rhombohedral CuTaO₃ (copper tantalum oxide) (No. 167), (101̄4)-oriented surface by r2SCAN+rVV10 -> E_surf 1.23 J m⁻²
orthorhombic Zr₂TiN₄ (zirconium titanium nitride) (No. 62), (201)-oriented surface by DFT-r2SCAN -> E_surf 1.52 J m⁻²
Cu2PoO4 (I41/a), (211) surface by r2SCAN+U+rVV10 (remark: may be polar) -> E_surf 1.23 J m⁻²
hexagonal intermetallic LaCo₂Al₃ (No. 191), (202̄1)-oriented surface by DFT-r2SCAN -> E_surf 1.38 J m⁻²
monoclinic MoAlSi (molybdenum aluminum silicide) (No. 5), (111)-oriented surface by DFT-r2SCAN -> E_surf 2.22 J m⁻²
Sr3GaN3 (P21/c), (10-1) surface by r2SCAN+rVV10 -> E_surf 1.04 J m⁻²
tetragonal PbCdI₄ (lead cadmium iodide) (No. 88), (101)-oriented surface by r2SCAN+rVV10 (remark: perhaps lowered by a distortion) -> E_surf 0.19 J m⁻²
orthorhombic UTaN₃ (uranium tantalum nitride) (No. 62), (010)-oriented surface by DFT-r2SCAN -> E_surf 1.76 J m⁻²
BaPd7ClF15 (Pm), (11-1) surface by DFT-r2SCAN -> E_surf 0.58 J m⁻²
orthorhombic Hf₃GaSi₂ (hafnium gallium silicide) (No. 63), (113)-oriented surface by DFT-r2SCAN -> E_surf 1.71 J m⁻²
monoclinic NaCaBiMoO₆ (No. 4), (101̄)-oriented surface by DFT-r2SCAN -> E_surf 0.41 J m⁻²
cubic intermetallic CoAl (No. 198), (110)-oriented surface by DFT-r2SCAN -> E_surf 2.39 J m⁻²